Computed values

[r2SCAN+rVV10 with HSE06 band edges] Ba2Sr3As4 (P21/c), Ba vacancy, in the growth that favours it most (remark: further charges may be stable): formation energy with Fermi level in mid gap = 1.66 eV
[r2SCAN with HSE06 band edges] LiAlGe (F-43m), magnesium dopant on a lithium site, in the growth limit that most favours this defect: formation energy with Fermi level in mid gap = 0.43 eV
[r2SCAN with HSE06 band edges] Sr5CaAl2O8F2 (Fmm2), Si on Al's site, in the growth that favours it most: formation energy with Fermi level in mid gap = -0.38 eV
[r2SCAN with HSE06 band edges] SrCa(CO3)2 (Pmc2_1), hydrogen at an interstitial site, in the growth limit that most favours this defect: formation energy with Fermi level in mid gap = 1.93 eV
[r2SCAN with HSE06 band edges] MgZn3Se4 (P-43m), Mg on Zn's site, in the growth that favours it most: formation energy with Fermi level in mid gap = 0.02 eV
[r2SCAN with HSE06 band edges] stannite Ag2ZnSnS4, vacant sulfur site, in the growth limit that most favours this defect (remark: further charges may be stable): formation energy with Fermi level in mid gap = 1.29 eV
[r2SCAN with HSE06 band edges] InGa3N4 (Cm), Sn on In's site, in equilibrium with the phases into which the crystal would decompose: formation energy with Fermi level in mid gap = -0.46 eV
[r2SCAN+rVV10 with HSE06 band edges] Sc2TeS2 (Immm), F on S's site, in the growth that favours it most (remark: further charges may be stable): formation energy with Fermi level in mid gap = 0.90 eV
[r2SCAN with HSE06 band edges] BaAuSF (Cmme), lanthanum dopant on a barium site, in the growth limit that most favours this defect (remark: further charges may be stable): formation energy with Fermi level in mid gap = 1.06 eV
[r2SCAN with HSE06 band edges] Na3SbO3 (I-43m), chromium dopant on an antimony site, in the growth limit that most favours this defect: formation energy with Fermi level in mid gap = 1.26 eV
[r2SCAN+rVV10 with HSE06 band edges] ordered Cd0.25Zn0.75Te (P-43m), fluorine dopant on a tellurium site, in the growth limit that most favours this defect: formation energy with Fermi level in mid gap = 1.83 eV
[r2SCAN with HSE06 band edges] LiGaSi2O6 clinopyroxene (C2/c), phosphorus dopant on a silicon site, in the growth limit that most favours this defect (remark: The perfect crystal gains by a distortion that a defect or a carrier set off in another calculation, so it is probably unstable at 0 K, and these numbers are for the undistorted form): formation energy with Fermi level in mid gap = 0.14 eV
[r2SCAN+rVV10 with HSE06 band edges] K3Al2As3 (P21/m), interstitial H, in the growth that favours it most: formation energy with Fermi level in mid gap = 1.40 eV
[r2SCAN+rVV10 with HSE06 band edges] Y3Au3Bi4 (I-43d), tin dopant on a bismuth site, in the growth limit that most favours this defect: formation energy with Fermi level in mid gap = 0.31 eV
[r2SCAN+rVV10 with HSE06 band edges] In2GeSe (I-42d), Se on Ge's site, in the growth that favours it most (remark: further charges may be stable): formation energy with Fermi level in mid gap = -0.28 eV
[r2SCAN with HSE06 band edges] AgTaS3 (Cmcm), fluorine dopant on a sulfur site, 4c site (0, 0.9, 0.25), most favorable growth conditions for this defect: formation energy with Fermi level in mid gap = 1.26 eV